First-principles data

amorphous InGaZnO_x (In/Ga/Zn molar ratio 1/2/1), Ga atom (bonded to 4 O; 3.96 Å from the defect) at interstitial H (charge -1; as a hydroxyl; nearest metals Zn at 2.3 Å, Zn at 2.4 Å, Zn at 2.6 Å, Ga at 2.8 Å and Ga at 3.5 Å) / r2SCAN meta-GGA (remark: not checked against measurements; a learned potential made the glass; metals trap two of the electrons, and in HSE06 such forms are almost never as stable as charge +1; includes a lasting rearrangement of the glass; without the cell's charged background, about 0.2 eV higher per unit of positive charge; with the core hole its sign may differ) / initial-state Ga 1s core-level shift (CLS) from the mean Ga binding energy in the defect-free film 0.19 eV / initial-state ΔBE(Ga 1s) vs. the same atom without the defect 0.04 eV
rutile GeO2 in #136, point defect Sc_Ge, net spin 1 μB at charge 0 and 0 μB at charge -1 / DD-r2SCAN (remark: the carrier changes its orbital on the way; from an extrapolated curve; such barriers missed their lab check, and real ones can be far lower) / activation barrier for capture of an electron at charge 0, Marcus model 1.31 eV / classical hole capture barrier at charge -1 from the configuration coordinate diagram 0.03 eV / hole capture barrier from Marcus theory (initial charge state -1) 0.04 eV
OSiMe3- and OH-terminated amorphous SiO2 (2.1 and 2.1 per nm², respectively), C atom (in C11H20O2; bonded to 2 C and O) of reacted 2,2,6,6-tetramethyl-3,5-heptanedione (enol) (turned into C12H23O2 (with CH3 from the slab, on Si)), coverage 0.69 per nm² / PBEsol ΔSCF on r2SCAN+rVV10 geometries (remark: its lab check passed, but had no case like this; one small patch, and a learned potential made the glass; the surface is metastable, as it has a lower form; other products may be lower) / C 1s binding energy (referenced to the vacuum level of the adsorbate-free surface, calibrated to one measured line) 290.54 eV
hydroxylated wz-ZnO(0001) (5.6 μ-OH nm⁻²), surface Zn atom (bonded to 4 O; 1.3 Å below the adsorbate-free surface's top heavy atom; one of 2 alike) beside the adsorbed product of the step O-H* + Ti(OiPr)4 → O-Ti(OiPr)3* + iPrOH, coverage 0.92 per nm² / PBEsol ΔSCF on r2SCAN+rVV10 geometries (remark: its lab check passed, but had no case like this; the slab has an unscreened polarization field; the slab's own field lowers the top's lines by roughly 0.2 eV against the substrate's; the product may have lower forms) / XPS chemical shift of Zn 2p3/2 from the substrate component 0.47 eV
amorphous indium zinc oxide with an atomic In:Zn ratio of 1:1, O atom (bonded to 2 In and 2 Zn; 3.67 Å from the defect) at interstitial H (charge -1; as H on metal; nearest metals Zn at 1.6 Å, Zn at 1.7 Å, In at 3.3 Å, Zn at 3.5 Å and In at 3.6 Å) / r2SCAN meta-GGA (remark: such values missed their lab check; a learned potential made the glass; usually not the lowest form at this charge) / nuclear quadrupole coupling constant C_Q of ¹⁷O -1.42 MHz / asymmetry parameter of the nuclear quadrupole interaction 0.51
vitreous WO3, reaction W-O + HBr → W-Br + H-O of one molecule with one W-O bond, lowest found in a search over such bonds / PBE0-D3(BJ) on r2SCAN+rVV10 geometries (remark: the same calculation in r2SCAN+rVV10 missed its lab check on reaction energies; a learned potential made the glass; its cells are open ones, with large voids; the search is unsure in glasses with a metal) / ΔE_rxn (vs. free molecule + empty glass, negative = favourable) -1.02 eV
amorphous InGaZnO_x (In/Ga/Zn molar ratio 4/1/1), In atom (bonded to 5 O; 3.11 Å from the defect) at an O vacancy holding two H (charge +2; as one H on metal and a hydroxyl; the missing O was bonded to 3 In; nearest metals In at 2.1 Å, In at 2.1 Å, In at 2.2 Å, In at 3.0 Å and In at 3.5 Å) / HSE06 on r2SCAN geometries (remark: such values missed their lab check, which had only other elements; a learned potential made the glass; the structure isn't a minimum in HSE06) / ¹¹⁵In nuclear quadrupole coupling constant (C_Q) -291 MHz
GaN(10-10) passivated by one OH on each outermost Ga and one H on each outermost N, with 8.1 HCl per nm² adsorbed, 0.99 nm² cell / r2SCAN+rVV10 (remark: a rebuilt layer, which a real surface needn't reach) / mean Bader charge before the modification, lifted surface Ga bonded to 3 Cl of the added atoms 1.75 e / ⟨q_Bader⟩ after modification, lifted surface Ga bonded to 3 added Cl 1.73 e
GaF3(01-12), fivefold site, ligand transfer F* + SiCl(CH3)3 → Cl* + SiF(CH3)3, which hands Cl to a top Ga atom (originally bonded to 5 F), 2.01 nm² cell / RPBE//r2SCAN+rVV10 (remark: not checked against measurements) / ΔE of the deepest bound state found vs. the separated reactants -0.86 eV
SiH(CH3)3 on Ru(0001) precovered with C5HF6O2 (hfac) at 1.3 per nm², 1.59 nm² cell, hfac: hexafluoroacetylacetonate / rev-vdW-DF2 (remark: an adsorbed state may be short-lived; it may split as it lands) / adsorbate net charge from Bader charge analysis 0.21 e / adsorbate-induced work function change -0.49 eV / largest harmonic frequency of the adsorbed species 3067 cm^-1
rock-salt PbSe in Fm-3m, Ba on Pb's site / DD-RSH-CAM (remark: this method missed its lab check) / single stable charge state of the dopant 0.00 e
SiH3CH3* dissociation to SiH2CH3* + H* on the (112) face of Si-terminated tetragonal MoSi2 carrying 4.0 PF3 per nm², 1.24 nm² cell / optB88-vdW//rev-vdW-DF2 (remark: the same calculation in rev-vdW-DF2 missed its lab check on clean surfaces' barriers; the layer has a lower arrangement that the search missed; the surface itself rearranges; counts from the reactant's rearranged layer; the top may be too high, as its layer is in a higher form than the reactant's; the search may have missed a lower arrangement of the layer; only an estimate, as no saddle converged) / transition-state energy referenced to the vapour-phase reactant 0.45 eV
GaAs, Si_As–V_As center, in its lowest form at each charge / HSE06 hybrid DFT / lowest eigenvalue of the elastic dipole tensor in charge state 0 (positive for lattice expansion) -10.8 eV / intermediate eigenvalue of the elastic dipole tensor in charge state 0 (positive for lattice expansion) -1.6 eV / largest principal value of the elastic dipole tensor in charge state 0 (positive for lattice expansion) 0.3 eV
a bilayer of GaSe-type Ga2SSe (S-Ga-Ga-Se from the bottom) on HfS2 in AbC AccA stacking, sites lettered from the bottom, anions in capitals, strained to a common lattice / rev-vdW-DF2 (remark: not checked against measurements; sensitive to the choice of valence shells) / distance from the top atomic plane of the lower layer to the bottom atomic plane of the upper layer 3.042 Å
β-Ga2O3 in C2/m, Fe on Ga's site, octahedral Ga site, charge +1, 2 unpaired electrons, no free-carrier scattering, 1e20 defects/cm³ / PBEsol (partly with r2SCAN force constants) + T-matrix and Boltzmann transport (remark: the same calculation in r2SCAN missed its lab check on dopants that give free carriers; leaves out scattering by the defect's spin or reorientation; the change in the bonds probably reaches beyond the atoms calculated; sensitive to a small gap between the defect's levels) / mean phonon-defect scattering rate τ⁻¹ at 1.5 THz from the mass perturbation VM alone 0.019 ns⁻¹ / mean phonon-defect scattering rate τ⁻¹ at 2 THz from the mass perturbation VM alone 0.075 ns⁻¹ / mean phonon-defect scattering rate τ⁻¹ at 3 THz from the mass perturbation VM alone 0.33 ns⁻¹ / mean phonon-defect scattering rate τ⁻¹ at 4 THz from the mass perturbation VM alone 2.7 ns⁻¹ / mean phonon-defect scattering rate τ⁻¹ at 6 THz from the mass perturbation VM alone 3.5 ns⁻¹
amorphous LaAlO3, reaction Al-O + H2 → Al-H + H-O of one molecule with one Al-O bond, at one 1.76 Å bond picked as typical, with the attacked Al bonded to 4 O, and the leaving O to 2 Al and 1 La at angles of 113° and 125° to the bond, at the transition state / r2SCAN+rVV10 (remark: a learned potential made the glass; other bonds change too; the attacked bond doesn't fully break) / imag. freq. (rest of host fixed) 680 cm^-1 / separation between the Al under attack and the departing O 1.85 Å / Al···H separation of the attacked centre and the guest molecule's attacking atom 2.17 Å / d(H_attacking–H_transferred) 1.20 Å / distance d(O–H) between the leaving and transferred atoms 1.10 Å